Computed values

Mg at the Σ9 (221)[1-10] symmetric tilt grain boundary in bcc Mo, substituting for Mo 1.1 Å from the boundary plane, one solute atom per 0.89 nm² by r²SCAN (remark: this method missed its lab check) -> segregation energy from a substitutional site in bulk Mo (negative if bound) -0.21 eV
zinc-blende Ge0.5Si0.5, point defect F_{i}, ordered model, charge -1, no free-carrier scattering by r²SCAN + T-matrix and Boltzmann transport (remark: this method missed its lab check on dopants that give free carriers; the real, disordered material conducts heat much less well) -> threshold defect concentration (lowering the lattice thermal conductivity at 300 K by 10%) 1.9e+19 cm⁻³, threshold defect concentration (lowering the lattice thermal conductivity at 300 K by 50%) 2.7e+20 cm⁻³